{"formula": "Os2GeSi2", "sg": "No. 60", "xc": "r2SCAN meta-GGA", "shear modulus G [GPa]": 132, "E-modulus [GPa]": 332}
{"formula": "potassium sodium bismuth telluride K3Na3Bi7Te14", "sg": "No. 6", "xc": "r2SCAN+rVV10", "shear modulus G [GPa]": 16, "E-modulus [GPa]": 41}
{"formula": "HfSnS3", "sg": "Pnma", "xc": "r2SCAN+rVV10", "shear modulus G [GPa]": 21, "E-modulus [GPa]": 53}
{"formula": "Mo3Se2S20", "sg": "No. 1", "xc": "r2SCAN+rVV10", "shear modulus G [GPa]": 11, "E-modulus [GPa]": 29}